## encounter complex for gas-phase conversion of GeCl2(CH3)2 and Al(CH3)3 into GeCl(CH3)3 and Al(CH3)2Cl by ligand exchange, singlet spin state
ωB97X-D3(BJ) results
d(Ge–Cl) for the bond broken by the reaction: 2.20 Å
MBO(Ge–Cl) for the bond broken during the reaction: 0.84
d(Al–C) for the bond broken by the reaction: 1.97 Å
MBO(Al–C) for the bond broken during the reaction: 1.02
Ge–C distance (bond formed in the reaction): 3.75 Å
MBO of the Ge–C bond that forms in the reaction: 0.00